Formula	System	Method	Remark	Result
the reaction Rh(acac)(cod)* → Rh(CH3C(O)CHC(CH2)O)(cod)* + H* on Rh(211) precovered with 5.6 Al per nm²	1.78 nm² cell, acac: acetylacetonate, cod: 1,5-cyclooctadiene	harmonic transition-state theory on optB88-vdW//rev-vdW-DF2	the same calculation in rev-vdW-DF2 missed its lab check on clean surfaces' barriers; it may split as it lands; may be too fast, as any rise to the separated fragments isn't counted	log10 of the forward rate constant in s⁻¹ (200 °C) 7.5; log10 of the forward rate constant in s⁻¹ (300 °C) 8.5; log10 of the forward rate constant in s⁻¹ (400 °C) 9.2
the gas-phase ligand exchange RhCl3 + Si(CH3)3(N(CH3)2) → Rh(N(CH3)2)Cl2 + SiCl(CH3)3	-	r2SCAN-D4//ωB97X-D3(BJ)	not checked against measurements; a ground state's spin is unsure	activation enthalpy at 298 K (from separated reactants, singlet path) -102.5 kJ/mol
the reaction CH3I* → CH3* + I* on Ni/Si-terminated NiSi(010) (axes b < a < c)	-	RPBE//rev-vdW-DF2	-	activation barrier from the adsorbed reactant 0.88 eV; energy of the transition state relative to the gas-phase reactant 0.86 eV
a-Si2N2O with coverages of 1.7 nm⁻² for NH2, 3.4 nm⁻² for OH and 3.4 nm⁻² for NH	etch step (*O)SiF3 + HF(g) + HF(g) → *OH + HF(g) + SiF4(g) (HF breaking the last Si-O back bond, with a second HF as the proton's relay; once the site has reacted with 2 HF; the site also has a dative bond to *NH2), the Si whose 1.77 Å bond is severed, initially bonded to F (1.64, 1.64, 1.67 Å), N (1.75 Å) and O (1.77 Å), simulation cell of 1.18 nm²	rev-vdW-DF2//r2SCAN+rVV10	not checked against measurements; its edge-sharing tetrahedra may be unusually reactive; one patch of a glass that a learned potential made; one site of one small amorphous model; the by-product is still bonded; the reference surface relaxed to a lower form; the surface is metastable, as it has a lower form	reaction energy (from the separated reactants to the adsorbed products, before desorption) -0.97 eV; desorption energy of both gaseous products 0.65 eV